Compound & Symmetry & Theory & Remark & E_form [eV per atom] \\
\hline
CaMgInZn3 & I4/mmm & r2SCAN & - & -0.1 \\
Mg6Se5S & P-62m & LDA & doubtful: it includes the strain energy of another functional's geometry & -1.3 \\
LuGaAl2Se6 & R3m & LDA & - & -1.0 \\
Pd3Au & Pmm2 & HSE06 & doubtful: it includes the strain energy of another functional's geometry & 0.0 \\